First-principles data

crystal, space group, theory, elastic stiffness constant C46 [GPa]
monoclinic Ba2Ca3Au2, C2/m, r2SCAN meta-GGA, 0.3